hydroxylated monoclinic HfO₂(1̄11) surface (2.3 terminal OH/nm², 2.3 bridging OH/nm²), N atom (bonded to 2 C and Si, and to Hf of the surface) of intact adsorbed trimethyl(pyrrolidino)silane, surface coverage 0.76 nm⁻² / PBEsol ΔSCF on r²SCAN+rVV10 geometries (remark: its lab check passed, but had no case like this) / N 1s BE (vs. E_vac of the adsorbate-free surface, one-point calibration to experiment): 404.04 eV
wet-etch step in which aqueous HF cleaves the Si-H bond of SiGe (modeled as the cluster Si(GeH₃)F₂-H), 3 additional explicit water molecules, 1 M etchant, associative mechanism / PBE0-D3(BJ)/SMD//B3LYP-D4 (remark: this method missed its lab check; the change with temperature is unreliable) / log₁₀(k_TST/s⁻¹) per bond (80 °C, [etchant] = 1 M): 4.1
cubic diamond (C), Mo_C, μi = μi(pure element) for every species / HSE06 (remark: a hybrid suits this metal reservoir poorly; not checked against measurements) / formation energy with the Fermi level at midgap: 12.05 eV / energetically most favorable charge state, Fermi level halfway between VBM and CBM: 0.00 e / formation energy E_f of the defect with charge +2 for a Fermi level at the top of the valence band: 11.16 eV / formation energy E_f of the defect with charge +1 for a Fermi level at the top of the valence band: 11.29 eV / formation energy E_f of the defect with charge 0 for a Fermi level at the top of the valence band: 12.05 eV
amorphous Ta₂O₅ surface with an OH density of 4.7 nm⁻², tetrakis(dimethylamido)hafnium adsorbed on a full inhibitor layer of trimethoxy(propyl)silane (bound by Si(nPr)(OMe)3 + H* → SiC5H13O2* + CH4O; 1.6 per nm²), in-plane cell area 1.27 nm², pressure of the gas 10 Pa / transition-state theory on r²SCAN+rVV10 (remark: not checked against measurements; one patch of a glass that a learned potential made; the slab has a lower form; with estimated vibrations) / log10(θ) at adsorption-desorption equilibrium for the intact molecule, 250 °C, reactions ignored: -7.4
a Si dangling bond (backed by two O and one Si) with added SH near the interface of SiO2 on Si(110), 1.4 Å into the amorphous SiO2 from interface 1 / r2SCAN (remark: one site in one model; the site was built around H, so may be tight; a lower structure may be missing; not checked against measurements) / SH-radical binding energy (bound if >0), q = 0 before and after binding: 3.11 eV / binding energy (positive if bound) relative to a free SH radical (Fermi level at the VBM of Si): 2.82 eV / binding energy (positive if bound) relative to a free SH radical (Fermi level at mid-gap of Si): 3.11 eV / binding energy (positive if bound) relative to a free SH radical (Fermi level at the CBM of Si): 3.11 eV
amidinate ligand loss Al(Me-amd)(CH₃)₂* → Al(CH₃)₂* + Me-amd* on mixed Al/Ni-terminated NiAl(110), Me-amd: N,N'-dimethylacetamidinate / harmonic transition-state theory on RPBE//rev-vdW-DF2 / log10 of the backward rate constant in site⁻¹ s⁻¹ at 300 °C and unit coverages: 6.7 / reactive sticking coefficient at 300 °C (log10): -14.4
gas-phase dissociative ionization e⁻ + Ru(C6H6)(cod) → Ru(cod) + C6H6⁺ + 2 e⁻, cod: 1,5-cyclooctadiene / B2GP-PLYP-D3(BJ)//ωB97X-D3(BJ) (remark: not checked against measurements) / thermodynamic threshold energy at 0 K: 11.98 eV
aqueous cleavage of the Si-C bond of Si(OH)3-CH2Cl (a cluster model of a low-k film, as made or after a plasma) by acid hydrolysis with H3O⁺, 3 added explicit waters, c(etchant) = 1 mol/L, associative path instead of the lowest path located / LC-ωPBE-D3(BJ)/SMD//B3LYP-D4 (remark: this method missed its lab check; probably too high, as the hydronium must stay beside the bond) / effective activation Gibbs energy at 25 °C (maximum rise above the lowest preceding minimum, reactants included): 205.9 kJ/mol
InGaZnO₄ (amorphous, low density, 5.24 g/cm³), O atom (bonded to 1 In, 1 Ga and 1 Zn; 3.26 Å from the defect) at an O vacancy (charge 0; the missing O was bonded to 1 In, 1 Ga and 2 Zn; nearest metals Ga at 1.5 Å, In at 1.9 Å, Zn at 2.4 Å, Zn at 2.5 Å and Zn at 3.6 Å) / r2SCAN (remark: such values missed their lab check; a learned potential made the glass) / ¹⁷O quadrupolar coupling constant C_Q: 4.53 MHz / ηQ: 0.88
Cl–Pt pair (neutral atoms, isolated), lowest electronic state found, relative to the separated-atom limit / scalar-relativistic r²SCAN (remark: not checked against measurements; lacks spin-orbit coupling, which matters here) / interatomic potential energy U(r) at r = 1.6 Å: 3.471 eV / interatomic potential energy U(r) at r = 1.8 Å: -1.771 eV / interatomic potential energy U(r) at r = 2 Å: -3.401 eV
dissociation of adsorbed SiCl₃N(CH₃)₂ into adsorbed SiCl₂N(CH₃)₂ and Cl on the Co/Si-terminated CoSi₂(110) surface / r²SCAN+rVV10//rev-vdW-DF2 (remark: not checked against measurements) / reaction energy at infinite separation of the adsorbed species: -1.17 eV
carbon-depositing step CCHCHC(C)CHC* → CCHCHCCHC* + C* on the (111) face of rhodium / harmonic transition-state theory on rev-vdW-DF2 (remark: this method missed its lab check on barriers; the saddle has no imaginary mode on a rigid slab; the barrier may be too low, as DFT didn't follow the whole path) / log10 of the forward rate constant in s⁻¹ at 200 °C: 0.7 / log10 of the forward rate constant in s⁻¹ at 300 °C: 2.9 / log10 of the forward rate constant in s⁻¹ at 400 °C: 4.4 / log10 of the backward rate constant in site⁻¹ s⁻¹ at 300 °C and unit coverages: 4.1
pseudomorphic Au/Fe(100) / rev-vdW-DF2 (remark: the same calculation in r2SCAN+rVV10 missed its lab check on wetting) / formation energy per atom of monolayer 1 relative to the unstrained bulk metal (negative = wetting): -0.67 eV / energy change per atom on transferring metal from its unstrained bulk to monolayer 2: 0.01 eV / energy change per atom on transferring metal from its unstrained bulk to monolayer 3: 0.04 eV / change in surface energy on adding the first monolayer, relative to the bulk metal: -1.36 J m⁻² / −E_ads per atom for the first monolayer, relative to free atoms (positive = bound): 4.04 eV / energy of the substrate-capped first monolayer relative to the uncapped overlayer, per film atom: 1.18 eV
the gas-phase dissociative ionization e⁻ + W(OH)3 → W(OH)2 + OH⁺ + 2 e⁻ / CCSD(T)//ωB97X-D3(BJ) (remark: not checked against measurements; a ground state's spin is unsure) / thermodynamic threshold energy at 0 K: 17.12 eV
Si-terminated hexagonal MoSi₂(101̄1) with adsorbed NH₃ / r²SCAN+rVV10//rev-vdW-DF2 (remark: the same calculation in rev-vdW-DF2 missed its lab check on binding energies) / Gibbs free energy change on adsorption (harmonic) at 200 °C and 10 Pa: 0.10 eV / Gibbs free energy change on adsorption (harmonic) at 300 °C and 10 Pa: 0.33 eV / Gibbs free energy change on adsorption (harmonic) at 400 °C and 10 Pa: 0.56 eV
Si(100)-(2×1) surface with all dimers doubly occupied by Cl (one per dimer atom), one impact of a neutral 35 eV Ar atom, incident along the normal, aimed at a point 0.1 Å from the highest Si atom, on a line that passes 0.75 Å from Cl 1.9 Å above the top and 0.10 Å from Si at the top, slab at 0 K, depths below the host's highest atom, negative above it / r²SCAN molecular dynamics (remark: one trajectory, not a mean) / instantaneous depth of the bombarding particle 1 fs into the trajectory: -5.51 Å / instantaneous depth of the bombarding particle 6 fs into the trajectory: -4.86 Å / instantaneous depth of the bombarding particle 11 fs into the trajectory: -4.21 Å / instantaneous depth of the bombarding particle 16.2 fs into the trajectory: -3.57 Å / instantaneous depth of the bombarding particle 21.1 fs into the trajectory: -3.07 Å / instantaneous depth of the bombarding particle 22.6 fs into the trajectory: -2.95 Å
amorphous Ga-Zn oxide (Ga:Zn = 1:1), Ga atom (neighbours O at 1.88, 1.91, 1.93, 2.01 and 2.02 Å; nearest metal Ga at 3.13 Å), defect-free, quenched sample 2 / r2SCAN (remark: not checked against measurements; a learned potential made the glass) / initial-state Ga 1s core-level shift (CLS) from the mean Ga binding energy in the defect-free film: -0.12 eV
Ga₂O₃ in the amorphous phase, Ga atom (bonded to 4 O; 3.32 Å from the defect) at interstitial H (charge -1; as H on metal; nearest metals Ga at 1.5 Å, Ga at 3.0 Å, Ga at 3.1 Å, Ga at 3.1 Å and Ga at 3.2 Å) / HSE06 on r²SCAN geometries (remark: such values missed their lab check; a learned potential made the glass; usually not the lowest form at this charge) / ⁷¹Ga quadrupolar coupling constant C_Q: -14.3 MHz
bare Ru(0001) slab, reaction AlMe2(OiPr) → AlMe(OiPr)* + Me* (AlMe2(OiPr) = isopropoxodimethylaluminium) at a full inhibitor layer of acetic acid (bound by AcOH → C2H3O2* + ½ H2; 7.6 per nm²), in-plane cell area 1.57 nm², pressure of the gas 10 Pa / transition-state theory on r²SCAN+rVV10 (remark: not checked against measurements; from a constrained structure, not a true saddle; the final products' energy is unknown; with estimated vibrations) / base-10 logarithm of the per-site net rate in s⁻¹ at 150 °C, assuming no competing reactions: -41.9 / base-10 logarithm of the per-site net rate in s⁻¹ at 250 °C, assuming no competing reactions: -34.4 / base-10 logarithm of the per-site net rate in s⁻¹ at 350 °C, assuming no competing reactions: -29.3
adsorbed CO₂ on Ir(111) with preadsorbed O at 9.7 atoms/nm², cell cross-section 1.03 nm^2 / rev-vdW-DF2 (remark: the search may have missed a lower arrangement of the layer) / r(O–C) within the adsorbate: 1.17 Å
N(CH3)3 adsorbed on Al-terminated RuAl(100) / optB88-vdW//rev-vdW-DF2 (remark: the same calculation in rev-vdW-DF2 missed its lab check) / adsorption energy E_ads (negative = bound): -1.05 eV / formation energy E_f with respect to gaseous CH₄, NH₃ and H₂: 1.56 eV
gas-phase dissociative electron attachment e⁻ + SiH2(iPr) → SiH2⁻ + iPr / PBE0-D3(BJ)//ωB97X-D3(BJ) (remark: not checked against measurements) / thermodynamic threshold energy at 0 K: 1.30 eV
gaseous Hdmamp, name: 1-dimethylamino-2-methyl-2-propanol / binary-encounter-Bethe (BEB) theory on Hartree-Fock orbitals with an ωB97M-V threshold (remark: not checked against measurements) / electron-impact total ionization cross section (TICS) at 70 eV: 19.2 Å² / electron-impact total ionization cross section (TICS) at 100 eV: 19.0 Å² / electron-impact total ionization cross section (TICS) at 200 eV: 15.4 Å² / electron-impact total ionization cross section (TICS) at 500 eV: 9.14 Å² / electron-impact total ionization cross section (TICS) at 1000 eV: 5.57 Å²
bare Mo(110) slab, reaction [C4H9S]* + Hf(NMe2)4 → NMe2* + [C4H9S]Hf(NMe2)3 (Hf(NMe2)4 = tetrakis(dimethylamido)hafnium) at a full inhibitor layer of butanethiol (bound by BuSH → C4H9S* + ½ H2; 5.9 per nm²), less one molecule per cell,, in-plane cell area 1.54 nm², pressure of the gas 10 Pa / transition-state theory on rev-vdW-DF2//r²SCAN+rVV10 (remark: not checked against measurements; from a constrained structure, not a true saddle; with estimated vibrations) / log10 of the forward rate constant from the adsorbed state (s⁻¹) at 250 °C: -43.5
Nd-doped wurtzite AlN with Nd on 4.17% of cation sites, zero stress, one Al₄₆Nd₂N₄₈ special quasirandom structure (SQS), single-domain / LDA (remark: not checked against measurements) / piezoelectric tensor component e33: 1.67 C/m² / piezoelectric tensor component e31: -0.65 C/m² / piezoelectric tensor component e15: -0.42 C/m² / piezoelectric modulus e31,f of a laterally clamped film: -1.20 C/m²
(001)-oriented polar orthorhombic Hf₀.₅Zr₀.₅O₂ (space group Pca2_1) between short-circuited (110)-oriented molybdenum electrodes, 8 cation planes thick, ordered alloy, bcc Mo strained to fit the film, abrupt single-domain model, polarization counted from cubic fluorite, with 1/6 O removed for each outermost cation at its top interface, polarized toward the top interface, at the interface that the polarization points away from / r²SCAN+rVV10 (remark: not checked against measurements) / interface distance d from the film's terminal cations to the electrode's first atomic layer: 2.79 Å / out-of-plane buckling of the electrode's atomic layer adjacent to the film: 0.27 Å / area-normalized Bader charge of the adjacent half-electrode: 3.06 e/nm² / average Bader charge of the film's outermost O atoms: -1.24 e / greatest out-of-plane protrusion of the film's O atoms past its interfacial cation layer: 1.48 Å
the reaction Ti(CH3CH(CH3)O)4(g) + 2 SiH3CH3(g) → TiSi2(s) + 4 CH3C(CH3)O(g) + 2/3 CH3CCH(g) + 20/3 H2(g) / RPBE//rev-vdW-DF2 (remark: this method missed its lab check, putting depositions too far uphill) / reaction energy without zero-point or thermal corrections: 7.06 eV / free energy of reaction, ΔGr, at 200 °C and a partial pressure of 1 bar for each gas: 0.49 eV / free energy of reaction, ΔGr, at 300 °C and a partial pressure of 1 bar for each gas: -0.64 eV / free energy of reaction, ΔGr, at 400 °C and a partial pressure of 1 bar for each gas: -1.78 eV
O vacancy with 2 Al in place of 2 Hf beside it near the interface of monoclinic HfO2(001) on amorphous SiO2, within monoclinic HfO₂, 0.7 Å away from interface no. 1 / HISS (remark: one site in one model; shallow levels aren't counted) / favoured charge state with the Fermi level at the valence band edge of monoclinic HfO₂: 2 e / charge state of lowest formation energy, Fermi level at the CBM of monoclinic HfO₂: -2 e
amorphous-like RuO₂ layer on Ru(0001) with 3.8 surface OH per nm² (modelling Ru's native oxide), reaction O-H* + MoOF4 → O-MoOF3* + HF, simulation cell cross-section 1.57 nm² / r²SCAN+rVV10 (remark: one patch of a glass that a learned potential made) / QTAIM charge of the reacting O atom at the transition state: -1.04 e / QTAIM charge of the reacting H atom at the transition state: 0.69 e / QTAIM charge of the reacting Mo atom at the transition state: 2.89 e / QTAIM charge of the reacting F atom at the transition state: -0.74 e
rhombohedral BaO₃Ti [R3m, #160], Fᵢ / DD-RSH-CAM (remark: the guest may have taken a host atom's site; this charge state isn't settled) / shortest F–Ti bond length, q = +3: 2.01 Å
P–Cs pair (neutral atoms, isolated), lowest electronic state found, interaction energy divided by the bare nuclear Coulomb repulsion / scalar-relativistic r²SCAN (remark: not checked against measurements) / Coulomb screening factor for atoms 0.6 Å apart: 0.0449 / Coulomb screening factor for atoms 0.7 Å apart: 0.0317 / Coulomb screening factor for atoms 0.8 Å apart: 0.0231 / Coulomb screening factor for atoms 0.9 Å apart: 0.0175 / Coulomb screening factor for atoms 1 Å apart: 0.0136 / Coulomb screening factor for atoms 1.1 Å apart: 0.0104
silicon dangling bond with two Si neighbors and one O neighbor, near the interface of a HfO₂/SiO₂ bilayer on Si(001), 0.6 Å into the Si from interface 1, the upper (001) face of Si against SiO2, total charge 0, reaction: Si-H → bare Si + H in a nearby bond / r2SCAN (remark: one path at one site in one model; the products have a lower arrangement; only H's modes are counted; the same calculation in HSE06 missed its lab check) / zero-point energy contribution to the forward reaction barrier for hydrogen (¹H): -0.065 eV / ΔZPE of the forward barrier for D: -0.046 eV / ΔE_ZPE,rev (H): -0.060 eV / ΔZPE‡_rev (D): -0.043 eV / change in reaction energy due to zero-point energy, for hydrogen: -0.005 eV / ZPE correction to the reaction energy (D): -0.004 eV